crystal	symmetry	theory	rigidity modulus [GPa]	Young modulus [GPa]
YZr2N3	P-3m1	r2SCAN+rVV10	161	392